formula & space group & case & theory & remark & energy of formation [eV/atom] \\
\hline
ordered YIn$_{1.5}$Al$_{0.5}$N$_{3}$ & Cm & - & WC & doubtful: it includes the strain energy of another functional's geometry & -0.86 \\
BaSrHfTiO6 & P42/mmc & - & MACE-MPA-0+D3(BJ) (machine-learned potential) & - & -3.47 \\
WHfS$_{2}$Se$_{2}$ & P3m1 & - & PET-MAD-S 1.6 (machine-learned potential) & doubtful: it includes the strain energy of another functional's geometry & -1.01 \\
NbMoTe4 & P-6m2 & - & rev-vdW-DF2 & - & -0.34 \\
Sc2InGaO6 & R3 & R3 order with 23% unlike pairs & MACE-MPA-0 (machine-learned potential) & - & -2.73 \\
Hf3Nb2S10 & I4/mmm & - & DFT (LDA) & doubtful: it includes the strain energy of another functional's geometry & -1.13 \\
PdFe & P$\bar{6}$m2 & - & DFT-PBEsol & doubtful & 0.03 \\
InAl$_{2}$NP$_{2}$ & I$\bar{4}$m2 & - & DFT (LDA) & - & -0.57 \\
ordered In$_{0.25}$Ga$_{0.75}$Se & P3m1 & - & PBE+D3(BJ) & - & -0.53 \\
Cd$_{2}$SnSe$_{2}$Te & I4/mmm & - & DFT (LDA) & - & -0.34 \\
mitrofanovite Pt$_{3}$Te$_{4}$ & - & - & r²SCAN+rVV10 & doubtful: it includes the strain energy of another functional's geometry & -0.42 \\
TaNb$_{2}$N$_{3}$ & Amm2 & - & DFT-PBEsol & - & -1.37 \\